Computed values

formula	space group	case	method	remark	result
MgO	Fm-3m	Sc on Mg's site next to Sc on Mg's site, charge +1, spin 1/2, about D2h symmetry, nucleus: Sc with 6 O at 2.11 to 2.17 Å, part of the defect and with the most spin, mean of 2 alike	DD-PBE0 on HSE06 geometries	not checked against measurements	eQV_zz/h at the ⁴⁵Sc nucleus 1.82 MHz
o-HfO<sub>2</sub>	Pca2<sub>1</sub>	N<sub>O</sub>-Sc<sub>Hf</sub> associate, charge +3, spin 1/2, on the O site with 3 Hf at a mean 2.10 Å, about C1 symmetry, nucleus: Sc with 6 O at 1.96 to 2.27 Å and 1 N at 2.29 Å, part of the defect, 2.29 Å from the atom with the most spin	DD-PBE0 on HSE06 geometries	not checked against measurements; the electron may be partly the host's own	eQV_zz/h at the ⁴⁵Sc nucleus -32.8 MHz
4H-SiC	P63mc	Sc on Si's site next to vanadium (V, which isn't a vacancy) on Si's site, 4H polytype, charge +1, spin 1/2, on the quasi-cubic site of Si and the quasi-cubic site of Si, about C1 symmetry, nucleus: Sc with 5 C at 2.08 to 2.94 Å, part of the defect, 2.17 Å from the atom with the most spin	DD-PBE0 on HSE06 geometries	not checked against measurements	eQV_zz/h at the ⁴⁵Sc nucleus -12.6 MHz
wurtzite AlN	P6<sub>3</sub>mc	Hf<sub>Al</sub>-Sc<sub>Al</sub> associate, charge -1, spin 1, about Cs symmetry, nucleus: Sc with 4 N at 2.09 to 2.15 Å, part of the defect, 2.79 Å from the atom with the most spin	HSE06	not checked against measurements	eQV_zz/h at the ⁴⁵Sc nucleus -17.4 MHz; quadrupolar asymmetry parameter η<sub>Q</sub> 0.13